Calculated properties

Ti3AlC(001)/m-HfO2(001)/Ti3AlC(001) MIM structure, Al atom (bonded to 12 Ti at 2.82 to 3.06 Å; 4.1 Å into the electrode from the electrode's outer plane) in a stack by LAK ΔSCF on r²SCAN geometries (remark: atoms' shifts narrowly missed their lab check; one small model of the interface; the stack's own moments are left out) → aluminum 2p photoelectron binding energy Eb below the Fermi level, calibrated to one experimental reference line 72.18 eV
amorphous Al2O3 sandwiched between Mo(110) electrodes with 6.2 additional O atoms/nm², mean line of the regular Al atoms 3 to 5.5 Å from the metal in the amorphous Al2O3 in a stack by LAK ΔSCF on r²SCAN geometries (remark: one small model of the interface; the stack has a lower, rebuilt form; the oxide's binding energies are probably too high) → aluminum 2p photoelectron binding energy Eb below the Fermi level, calibrated to one experimental reference line 75.43 eV